DFT results

## clean (100)-oriented TiN surface, tricarbonyl(trimethylenemethane)ruthenium adsorbed on a full inhibitor layer of iodoethane (bound by EtI → C2H5* + I*; 1.7 per nm²), less one molecule per cell,, 1.78 nm² cell, gas at 10 Pa
transition-state theory on r²SCAN+rVV10 results
remark: not checked against measurements; a better pose may have been missed; its electronic state is in doubt; with estimated vibrations
log10 of the equilibrium fractional coverage by the intact molecule, ignoring reactions (250 °C): -3.9